First-principles data

When Ca$_{3}$AgAl$_{3}$Si$_{2}$ (#189) is calculated with r2SCAN, the shear modulus G is 54.3 GPa, the Young modulus is 128 GPa, the Poisson ratio (ν) is 0.18, the density is 3.27 g/cc, the modulus of hydrostatic compression is 66.7 GPa and the universal anisotropic index is 0.14. We ran r2SCAN on Ir2Te3 (R-3c) and found that its imaginary part of the interband dielectric function at 3 eV is 16 and its imaginary part of the interband dielectric function at 5 eV is 7.7. When Sr$_{3}$ScP$_{3}$ (#14) is calculated with r²SCAN+rVV10 shifted to the HSE06 gap, the principal refractive index at 589 nm (axis inclined 28° to c) is 2.89, the b-axis refractive index at 589 nm is 3.03 and the refractive index at 589 nm in a direction 35° from the a axis is 3.05. When VPdPt6 (P4/mmm) is calculated with r2SCAN, the V spin moment magnitude (with SOC) is 1.24 Bohr magnetons. We ran HSE06 on HgRh$_{2}$S$_{4}$ (#227) and found that its calculated lowest direct bandgap is 1.82 eV, its calculated band gap with SOC is 1.70 eV and its calculated min. direct gap (incl. SOC) is 1.77 eV. We ran r2SCAN on WMo$_{2}$ (#12) and found that its density of states at the Fermi level with spin-orbit coupling is 0.47 per eV per atom. We ran r²SCAN+rVV10 on AgTcCl6 (C2/m) and found that its cell volume per atom is 23.8 Å³ per atom. We ran r2SCAN on NH4FrF2 (Pnma) and found that its EFG V$_{zz}$ (Fr) is -9.04 ×10²¹ V/m², its η$_{Q}$(Fr) is 0.10, its EFG V$_{zz}$ (N) is 0.47 ×10²¹ V/m², its η$_{Q}$(N) is 0.61, its magnitude of e²qQ/h at the N site is 0.231 MHz and its position of the highest-frequency peak in the nitrogen NQR spectrum is 0.209 MHz. We ran r2SCAN on the 193Ir Mössbauer spectrum of V6IrAl (Pm-3) and found that its isomer shift (IS) at the Ir site relative to Ir metal is 2.46 mm/s and its electric quadrupole splitting at the iridium nucleus is 0.00 mm/s. We ran r²SCAN+rVV10 on MgPb$_{2}$As$_{2}$ (#36) and found that its conduction-band effective mass is 0.40 mₑ. We ran r2SCAN on CuCr4VSe8 (F-43m) and found that its valence band effective density of states N$_{v}$ at 300 K is 1.1e+20 per cm³, its energy offset ΔE to the next same-spin valence band is 0.00 eV and its energy spacing ΔE between the α- and β-spin valence-band tops is 0.34 eV. When Ba$_{2}$MgAg$_{3}$In$_{4}$ (#115) is calculated with r2SCAN, the mean Bader effective charge Q$_{B}$ of Ba is 1.26 e, the mean Bader effective charge Q$_{B}$ of Mg is 1.32 e, the mean Bader effective charge Q$_{B}$ of Ag is -0.72 e and the mean Bader effective charge Q$_{B}$ of In is -0.42 e. When MnPd$_{4}$Al$_{5}$ (#123) is calculated with r2SCAN, the density of states at the Fermi level is 0.34 per eV per atom. We ran r2SCAN on Tl$_{3}$Cd$_{2}$SbO$_{6}$ (#12) and found that its number of 6s electrons per thallium atom in filled states is 1.6, its centre of gravity of the occupied Tl 6s states with respect to the top of the valence band is -3.90 eV, its number of 6p electrons per thallium atom in filled states is 0.8, its centre of gravity of the occupied Tl 6p states with respect to the top of the valence band is -3.86 eV, its number of 4d electrons per cadmium atom in filled states is 9.9 and its centre of gravity of the occupied Cd 4d states with respect to the top of the valence band is -6.99 eV. We ran r2SCAN on Zr$_{2}$Ti$_{5}$Co$_{2}$Zn (#127) and found that its EFG V$_{zz}$ (Zr) is 5.96 ×10²¹ V/m², its η$_{Q}$(Zr) is 0.43, its magnitude of e²qQ/h at the Zr site is 25.4 MHz, its position of the highest-frequency peak in the zirconium NQR spectrum is 7.36 MHz, its EFG V$_{zz}$ (Co) is 7.23 ×10²¹ V/m² and its η$_{Q}$(Co) is 0.26. We ran r²SCAN+U on CaWF$_{6}$ (#148) and found that its hull distance is 0.0 meV per atom and its density is 4.23 g/cc.